| Compound | Space group | Case | Functional | Remark | Result |
|---|---|---|---|---|---|
| gas-phase ion-pair formation e⁻ + Nb(O)Me3 → NbMe3⁺ + O⁻ + e⁻ | - | - | B2GP-PLYP-D3(BJ)//ωB97X-D3(BJ) | not checked against measurements | thermochemical threshold energy at 0 K 13.24 eV |
| reaction in which H2SO5 oxidizes the Si-Si bond of the silicon model cluster Si(SiH3)2(OH)-SiH3 in water | - | 3 further explicit waters, etchant at 1 mol/L, its parts already together, an alternative to the lowest path found, one-step oxidation | LC-ωPBE-D3(BJ)/SMD//B3LYP-D4 | this method missed its lab check | Gibbs energy barrier at 25 °C (largest rise from the reactants or any minimum reached first) 136.0 kJ/mol |
| pair of neutral Si and W atoms in vacuum | - | lowest electronic state found, relative to the separated-atom limit | scalar-relativistic MP2 | not checked against measurements; lacks spin-orbit coupling, which matters here | interaction energy (1.6 Å apart) 5.631 eV; interaction energy (1.8 Å apart) -0.109 eV; interaction energy (2 Å apart) -2.628 eV; interaction energy (2.2 Å apart) -3.124 eV |
| PtSi (platinum silicide) | Pnma, orthorhombic | fluorine displaced off-center from the silicon lattice site | r2SCAN | not checked against measurements; the crystal distorts easily, so it may depend on the cell; may depend on the cell's size | formation energy relative to that of F's most stable site (extreme Pt-rich limit, where a native defect costs no energy) 0.00 eV; formation energy relative to that of F's most stable site (extreme Si-rich limit, where a native defect costs no energy) 1.10 eV; formation energy relative to that of F's most stable site (chemical potentials midway between their two extremes) 0.54 eV |
| gas-phase Co(C2H4)⁺ production via e⁻ + Co(C2H4)2 → Co(C2H4)⁺ + C2H4 + 2e⁻ | - | - | CCSD(T)//ωB97X-D3(BJ) | not checked against measurements; a large triples correction | thermochemical threshold energy at 0 K 8.16 eV |
| polar orthorhombic (Pca21) HfO2 with Be on 3.12% of the cation sites and compensating vacancies on 1.56% of the O sites | - | (001) film at -2% biaxial strain, one quasi-random Hf31BeO63 cell, single domain, axis 1 the long one and 3 along the polarization as counted from fluorite | LDA | not checked against measurements | elastic constant C11 451 GPa; elastic constant C22 397 GPa; elastic constant C33 410 GPa; elastic constant C23 145 GPa; elastic constant C13 156 GPa; elastic constant C12 209 GPa |
| bare amorphous InGaZnO4 substrate | - | intact adsorbed InCl3, coverage 0.86 × 10¹⁴ cm⁻² | r2SCAN on r2SCAN+rVV10 geometries | one small patch, and a learned potential made the glass | shift of the vacuum level by the adsorbate (relative to the adsorbate-free surface) 0.33 eV |
| amorphous Si3N4 with 4.3 NH2 and 4.3 NH per nm² | - | reaction [C2H3O2]* + Ru(acac)3 → acac* + [C2H3O2]Ru(acac)2 (Ru(acac)3 = tris(acetylacetonato)ruthenium) at a full inhibitor layer of acetic acid (bound by AcOH + NH2* → C2H3O2* + NH3; 4.3 per nm²), 1.16 nm² cell | optB88-vdW//r2SCAN+rVV10 | not checked against measurements; crowded by its periodic images; from a constrained structure, not a true saddle; its edge-sharing tetrahedra may be unusually reactive; one patch of a glass that a learned potential made; the slab has a lower form | activation barrier (from the adsorbed state) 4.15 eV |
| layered Ruddlesden-Popper perovskite Ba4Sn3O10 | - | unstressed I4/mmm phase, ideal Ruddlesden-Popper setting with a ≤ b | LDA | the same calculation in PBEsol on the r2SCAN+rVV10 structure missed its lab check | optical permittivity along a 4.56; optical permittivity along b 4.56; optical permittivity along c 4.62 |
| a-Al2O3 with OH coverage of 7.2 nm⁻² | - | Ge atom (bonded to 4 Cl, and to O of the surface) of intact adsorbed GeCl4, coverage 0.90 × 10¹⁴ cm⁻² | r2SCAN+rVV10 | one small patch, and a learned potential made the glass; the surface is metastable, as it has a lower form; a bond of the surface opens | shortest bond length Ge-Cl 2.13 Å; longest bond length Ge-Cl 2.23 Å; bond length Ge-O (to the surface) 2.00 Å; height above the adsorbate-free surface's top heavy atom 0.5 Å |
| three-layer WS2/MoS2/WS2 van der Waals heterostructure in the AbA CaC AcA configuration (listed from the bottom up) | - | site letters run upward, cations lowercase and anions uppercase, layers constrained to equal in-plane lattice constants | rev-vdW-DF2 | not checked against measurements | spacing between the facing atomic planes of layers 1 and 2 (from the bottom) 3.036 Å; spacing between the facing atomic planes of layers 2 and 3 (from the bottom) 3.049 Å |
| amorphous TiO2 with 4.1×10¹⁴ OH/cm² | - | reaction O-H* + Ru(tmm)(CO)3 → O-Ru(CO)3(tmm·H)* (Ru(tmm)(CO)3 = tricarbonyl(trimethylenemethane)ruthenium) at a full inhibitor layer of butanethiol (bound by BuSH + OH* → C4H9S* + H2O; 2.7 per nm²), less one molecule per cell,, cell footprint 1.46 nm², gas pressure set to 10 Pa | transition-state theory on ωB97M-V//r2SCAN+rVV10 | not checked against measurements; one patch of a glass that a learned potential made; the product can fall back, so it assumes a further step that takes 1 s; with estimated vibrations | log10 of the net rate per site in s⁻¹, ignoring competing reactions (150 °C) -5.4; log10 of the net rate per site in s⁻¹, ignoring competing reactions (250 °C) -4.9; log10 of the net rate per site in s⁻¹, ignoring competing reactions (350 °C) -6.2 |
| gas-phase Co(NO)(N2)⁺ production via e⁻ + Co(CO)(NO)(N2) → Co(NO)(N2)⁺ + CO + 2e⁻ | - | - | B2GP-PLYP-D3(BJ)//ωB97X-D3(BJ) | not checked against measurements | thermochemical threshold energy at 0 K 8.36 eV |
| clean tungsten (110) surface | - | (3-aminopropyl)triethoxysilane adsorbed, in-plane cell area 1.13 nm² | r2SCAN+rVV10 | - | shortest distance from the molecule's N to the surface's W 2.30 Å; shortest distance from the molecule's O to the surface's W 2.31 Å; net Bader charge of the adsorbed molecule -0.19 e |
| gas-phase formation of MoO2(SiH3)F and HF from MoO2F2 and SiH4 by silylation | - | - | ωB97X-D3(BJ) | - | Mo-F distance (reacting bond in the first reactant) 1.84 Å; Mo-F Mayer bond order (reacting bond in the first reactant) 0.82; Hirshfeld charge on the Mo in the first reactant 1.10 e; H-Si distance (reacting bond in the second reactant) 1.48 Å; H-Si Mayer bond order (reacting bond in the second reactant) 0.96 |
| α-cristobalite SiO2(101) surface with 4.9 NH2 groups per nm² | - | full inhibitor layer of butanethiol (bound by BuSH + NH2* → C4H9S* + NH3), inhibitor coverage 4.9 nm⁻² (molecules), 1.63 nm² cell | HSE06-D3(BJ)//r2SCAN+rVV10 | r2SCAN+rVV10 missed its lab check on layers' densities and losses; the slab has a lower form; this layer may not form | mean reaction energy per molecule -0.32 eV; reaction energy of putting back the most weakly held molecule -0.37 eV |
| [In(C6H4O2)(H2O)4]+ in aqueous media | - | octahedral, singlet, ligand bound by 2 phenolic O; ligand, in any protonation state: catecholate | ωB97M-V/SMD//B3LYP-D4 with no outer waters | - | Wiberg bond order from In to the ligand's phenolic O 0.47; lowest Wiberg bond order from In to water 0.27; highest Wiberg bond order from In to water 0.30 |
| a-HfO2 with OH coverage of 6.7 nm⁻² | - | Sn atom (bonded to 4 N, and to O of the surface) of intact adsorbed Sn(NMe2)4, coverage 0.84 × 10¹⁴ cm⁻² | HSE06 ΔSCF on r2SCAN+rVV10 geometries | not checked against measurements; one small patch, and a learned potential made the glass; at best metastable, as a reacted form is lower; a bond of the surface opens | core-level Sn 3d5/2 binding-energy shift (relative to Sn bonded to 4 N in gaseous Sn(NMe2)4) -0.35 eV |
| SiH2N(CH3)2* → N(CH3)2* + SiH2* over the Si-terminated (011) facet of IrSi (b < a < c) | - | - | rev-vdW-DF2 | - | N-Si distance in the transition state (breaking bond) 2.56 Å; magnitude of the transition state's imaginary frequency (rigid slab) 146 cm-1; net Bader charge on the adsorbate in the transition state 0.08 e; zero-point correction to the forward barrier -0.02 eV |
| 3C-SiC | F-43m | interstitial C, 3C polytype, charge +1, spin 1/2, about D2 symmetry, nucleus: Si with 4 C at 1.86 to 1.89 Å, 4.4 Å from the atom with the most spin, mean of 4 alike | r2SCAN on HSE06 geometries | the isotropic part lacks core polarization | isotropic ²⁹Si hyperfine coupling a -16.4 MHz; axial ²⁹Si hyperfine coupling b (A∥ = a + 2b) -1.71 MHz |
| free-standing Hf0.5Zr0.5O2 slab (parent phase: polar orthorhombic Pca21, orientation: (001), cation layers: 12) | - | polarized along c, alternating planes of hafnium and zirconium, F⁻ attached to the positive face and fluorine substituted for oxygen on the negative face, 1 of each per 26 Å² | r2SCAN+rVV10 | not checked against measurements | change from the bulk in the spacing between cation layers 7 and 8 (counted from the polarization's positive face) -0.1 %; change from the bulk in the spacing between cation layers 8 and 9 (counted from the polarization's positive face) -0.1 %; change from the bulk in the spacing between cation layers 9 and 10 (counted from the polarization's positive face) -0.2 %; change from the bulk in the spacing between cation layers 10 and 11 (counted from the polarization's positive face) 0.6 %; change from the bulk in the spacing between cation layers 11 and 12 (counted from the polarization's positive face) -0.9 % |
| SiH3N(CH3)2 bound to the Si-terminated (210) face of TiSi (unit cell with b < c < a) | - | - | r2SCAN+rVV10//rev-vdW-DF2 | the same calculation in rev-vdW-DF2 missed its lab check on binding energies | harmonic free energy of adsorption at 10 Pa (200 °C) -0.26 eV; harmonic free energy of adsorption at 10 Pa (300 °C) 0.04 eV; harmonic free energy of adsorption at 10 Pa (400 °C) 0.33 eV |
| CHCC* → CCC* + H* on Mo(111) | - | - | rev-vdW-DF2 | not checked against measurements | reaction energy (each species adsorbed separately) 0.58 eV |
| an isolated pair of neutral Mg and Bi atoms | - | lowest electronic state found, positive if the Bi end is positive | scalar-relativistic r2SCAN | - | dipole moment (2 Å apart) -3.31 D; dipole moment (2.2 Å apart) -3.79 D; dipole moment (2.4 Å apart) -4.10 D; dipole moment (2.6 Å apart) -0.52 D |